First-principles data

$\mathrm{V_{N}}^{×}$ (site 2 of 8) in Zn$_3$In$_2$Ge$_3$N$_8$ [Pm] (32-atom cell) was studied in hybrid DFT (HSE06) (remark: doubtful), where its calculated widest gap near the Fermi level equals 0.909 eV, its net spin moment of the cell equals 0.000 μB and its largest spin moment on one atom equals 0.000 μB.
NbIr$_3$ [Pm-3m] was studied in r²SCAN+SOC, where its density of states within about 0.4 eV of the Fermi level equals 0.411 states/eV per atom.
Within optB88-vdW, the (110) surface of RuSn [Pm-3m] (13.6 Å film) (remark: doubtful: it includes the strain energy of another functional's geometry) is found to have a surface energy of 0.88 J/m2.
the ScSeS(100) surface [P-1] (11.2 Å film) was studied in HISS (remark: doubtful: the k-mesh, or the interpolation on it, may be too coarse), where its calculated band gap equals 1.61 eV.
$\mathrm{Ta_{V}}$ in VAl$_4$O$_7$ [Cmcm] (1 in 4) was studied in mBEEF (remark: doubtful: it includes the strain energy of another functional's geometry), where its substitution energy equals 4.37 eV.
A neutral Sc-on-Ga antisite (14-fold site) in ScCoGa3 [Pm-3m] (30-atom cell, from the pure elements) was studied in DFT (r2SCAN), where its defect formation energy equals -0.29 eV.
O substituting for F (2-fold site) in CaAg5F8 [I-4] (1 in 16) was studied in DFT-LDA (remark: doubtful: it includes the strain energy of another functional's geometry), where its substitution energy equals 1.54 eV.
NbV$_2$Ru$_6$Zn$_3$ [Immm] was studied in DFT (PBEsol), where its bulk modulus equals 249 GPa.
ZrI2Cl [Amm2] was studied in rev-vdW-DF2, where its density of states within about 0.4 eV of the Fermi level equals 0.601 states/eV per atom.
Within hybrid DFT (HSE06), a neutral P vacancy (5-fold site) in Ca2Ni4ZnP3 [P-4m2] (30-atom cell, from the pure elements) (remark: doubtful: it includes the strain energy of another functional's geometry) is found to have a defect formation energy of 2.68 eV.
the BaCoSi$_2$(100) surface [Pmmn] (7.7 Å film) was studied in hybrid DFT (HSE06), where its work function equals 2.94 eV.
Sr$_4$Li$_4$CuAg$_3$O$_8$ [Pm] was studied in DFT (r2SCAN), where its mean electron mass equals 0.89 m_e.